crystal & symmetry & system & theory & remark & result \\
\hline
Sn$_6$S$_5$Se & C2/m, no. 12 & in the unit cell of Pb$_6$S$_5$Se & SevenNet-l3i5 (machine-learned potential) & doubtful: the cells may differ in a second way, such as a distortion that only some of them made, so their differences needn't come from the stated change; without LO-TO splitting & highest optical phonon frequency at Γ 203 cm-1 \\
SnSi$_3$O$_8$ & P3, no. 143 & - & HSE06 & - & E$_f$ -2.5 eV atom⁻¹ \\
ScIn2GaN4 & C2/m & +3% biaxial strain in the (010) plane, other dimensions held & PET-MAD-S 1.6 (machine-learned potential) & - & strain energy E$_s$ 27.61 meV per atom; average in-plane normal stress (+ tensile, − compressive) 11.86 GPa \\
GaSbO4 & F-43m & - & PBEsol & - & Poisson's ratio (Hill) 0.398; isotropic aggregate V$_P$ 6.357 km s⁻¹; transverse sound velocity v$_t$ of the polycrystalline aggregate 2.613 km s⁻¹; Debye temperature (elastic) 301.2 K \\